* TlCl (space group Pm-3m): HSE06 computed band gap 2.73 eV; vs measured: band gap 3.25 eV (CsCl structure, 4.2 K, indirect, X6+ to R6-)
* Ti₅SnN (space group Immm): r²SCAN modulus of rigidity 83.8 GPa, modulus of elasticity in tension 209 GPa, Poisson's ratio 0.25, mass per unit volume 5.75 g/cm³, bulk modulus 137 GPa, universal elastic anisotropy index 0.34
* Sn2Se3 (space group R-3c): r2SCAN+rVV10 minimum Sn–Se interatomic distance 2.77 Å
* Cs₄Sn₃Br₁₀ (space group I4/mmm): r2SCAN+rVV10 shifted to the HSE06 gap n_o(589 nm) 2.53, index of refraction along c at a wavelength of 589 nm 2.41
* C12H16BN6NaS3 (space group P-1): HSE06 computed band gap 4.21 eV
* CaPdAuGe (space group P4/nmm): r²SCAN imaginary dielectric function ε_2 (interband only) at 3 eV 8.7, imaginary dielectric function ε_2 (interband only) at 5 eV 5.6
* ZrAuZn₁₁ (space group C2/m): r²SCAN imaginary dielectric function ε_2 (interband only) at 3 eV 27, imaginary dielectric function ε_2 (interband only) at 5 eV 5.4
* LaCrSbO₆ (space group Cc): r2SCAN+U first-order pressure coefficient of the electronic gap -3.8 meV/GPa, computed dE_g/d ln V 0.52 eV, computed direct band gap deformation potential ∂E_g,dir/∂ln V 0.50 eV, log-log slope of magnetic moment versus volume 0.40, bulk modulus 139 GPa
* LaMnRuC₂ (space group I-4m2): r²SCAN modulus of rigidity 62.8 GPa, modulus of elasticity in tension 165 GPa, Poisson's ratio 0.31, mass per unit volume 7.59 g/cm³, bulk modulus 146 GPa, universal elastic anisotropy index 1.5
* Sr₂PdCu₃Ge₄ (space group P-4m2): r²SCAN magnitude of the Pd quadrupole coupling constant 50.5 MHz, highest pure quadrupole resonance frequency of palladium 15.2 MHz
* Ra3V2S8 (space group R-3m): r2SCAN+rVV10 hole eff. mass (ab plane) 0.92 mₑ, m_h* (∥ c) 1.8 mₑ
* Na3Fe2PdO6 (space group C2/m): r2SCAN+U spacing between the uppermost valence band and the next one of like spin 0.58 eV
* Ba₂LuInSe₅ (space group Cmc2₁): r2SCAN+rVV10 indium 5s band centre (filled states only, valence band top at zero) -5.99 eV, 5p-projected electron count per In site in the occupied bands 1.6, 4p-projected electron count per Se site in the occupied bands 4.9, selenium 4p band centre (filled states only, valence band top at zero) -1.67 eV
* SrPd₂Ag (space group R-3m): r²SCAN 4d-projected electron count per Pd site in the occupied bands 9.6, occupied Pd 4d band center relative to the Fermi level -2.44 eV, 4d-projected electron count per Ag site in the occupied bands 9.9, occupied Ag 4d band center relative to the Fermi level -4.89 eV
* KBiGa₂I₆ (space group R3): r2SCAN+rVV10 E_form -0.62 eV atom⁻¹
* Ca2MnVO7 (space group Cm): r2SCAN+U average spin moment per Mn atom including induced moments 2 Bohr magnetons
* Sc5In2Bi (space group I4/mcm): r²SCAN electric field gradient V_zz at In -8.55 ×10²¹ V/m², asymmetry parameter of the electric field gradient at In 0.64, magnitude of the In quadrupole coupling constant 160 MHz, highest pure quadrupole resonance frequency of indium 25.7 MHz, electric field gradient V_zz at Bi -26.1 ×10²¹ V/m², asymmetry parameter of the electric field gradient at Bi 0.00
* Ca₂RhCu₃ (space group R-3m): r²SCAN imaginary dielectric function ε_2 (interband only) at 0.5 eV 40, imaginary dielectric function ε_2 (interband only) at 0.75 eV 55, imaginary dielectric function ε_2 (interband only) at 1 eV 37, imaginary dielectric function ε_2 (interband only) at 1.25 eV 27, imaginary dielectric function ε_2 (interband only) at 1.5 eV 26, imaginary dielectric function ε_2 (interband only) at 2 eV 21
* Ca₂Pd₅Sn₃ (space group Cmc2₁): r²SCAN Drude plasma energy ħΩ_p 3.29 eV, Fermi velocity v_F (rms) 4.76 ×10⁵ m/s, ρ·λ 22.6 ×10⁻¹⁶ Ω m², ω_p,min 2.07 eV, maximum plasma frequency 4.22 eV, product of resistivity and electron mean free path along the most favourable axis 13.7 ×10⁻¹⁶ Ω m²
* Ba₂PaSb₃ (space group C2/m): r2SCAN+rVV10 hole effective mass along [10−1] 1.1 mₑ, hole effective mass along [101] 1.6 mₑ, m_h* along b 2.4 mₑ
* Rb₆AmO₆ (space group R-3): r²SCAN m_n* parallel to the (001) plane 22 mₑ, electron effective mass along c 37 mₑ
* K₃FeAs₂O₆ (space group P-3m1): HSE06 maximum absolute local magnetic moment on Fe (atomic-sphere integration) 4.09 Bohr magnetons
* C9H6Cu3O9 (space group P21/m): r2SCAN+rVV10 bulk modulus 40 GPa
* AgTa2F12 (space group P-1): r2SCAN+rVV10 onset of opposite-spin states below the top of the valence band 0.21 eV, spin splitting between the conduction band edges 4.23 eV